First-principles data

Formula, Symmetry, Functional, Formation energy per atom [eV atom⁻¹]
LaPt2Au3, Imm2, r²SCAN, -0.71